Simulation summary

| formula | space group | functional | imaginary part of the dielectric constant due to interband transitions at 0.5 eV | imaginary part of the dielectric constant due to interband transitions at 0.75 eV | imaginary part of the dielectric constant due to interband transitions at 1 eV | imaginary part of the dielectric constant due to interband transitions at 1.25 eV | imaginary part of the dielectric constant due to interband transitions at 1.5 eV | imaginary part of the dielectric constant due to interband transitions at 2 eV |
|---|---|---|---|---|---|---|---|---|
| tetragonal Mg2TiIr5B2 | P4/mbm, tetragonal | r2SCAN meta-GGA | 46 | 20 | 8.9 | 12 | 19 | 19 |